Computed values

| crystal | symmetry | system | method | result |
|---|---|---|---|---|
| MoReS<sub>4</sub> | P-6m2 | - | PBE+D3(BJ) | DOS near E<sub>F</sub> (about ±0.2 eV) 0.579 states/eV per atom |
| γ-C2S | - | (001) plane strained biaxially by -4.5%, remaining dimensions unchanged | HSE06@PBE | computed band-gap energy 6.37 eV |